Task: estimate the r²SCAN result for HgMn4PaS8 in R3m.
Answer: d_NN(Mn–S) 2.42 angstrom, d_NN(Hg–S) 2.44 angstrom and d_NN(Pa–S) 2.65 angstrom

Task: estimate the r2SCAN+rVV10 result for BaSbO2I in Cmcm.
Answer: d_NN(Sb–O) 2.11 angstrom, d_NN(Ba–O) 2.71 angstrom and d_NN(Ba–I) 3.47 angstrom

Task: estimate the r²SCAN result for Sr2Au3GaGe4 in P-4m2.
Answer: d_NN(Au–Ge) 2.54 angstrom, d_NN(Ga–Ge) 2.66 angstrom and d_NN(Sr–Ge) 3.38 angstrom

Task: estimate the r²SCAN result for TaRhGa in P-62m.
Answer: d_NN(Rh–Ga) 2.62 angstrom and d_NN(Ta–Rh) 2.71 angstrom

Q: What does r²SCAN give for GeSi in P-3m1?
A: The first-neighbor distance r(Si–Si) is 2.38 angstrom and the d_NN(Ge–Si) is 2.41 angstrom.

Q: What does r²SCAN give for YHfRh in Pnma?
A: The d_NN(Hf–Rh) is 2.57 angstrom and the d_NN(Y–Rh) is 2.83 angstrom.

Task: estimate the r²SCAN result for Zn5Ga in Cmmm.
Answer: first-neighbor distance r(Zn–Zn) 2.72 angstrom and d_NN(Zn–Ga) 2.76 angstrom

Q: What does r2SCAN+U give for Ba2CuTi2F14 in C2/c?
A: The d_NN(Ti–F) is 1.81 angstrom, the d_NN(Cu–F) is 1.83 angstrom and the d_NN(Ba–F) is 2.60 angstrom.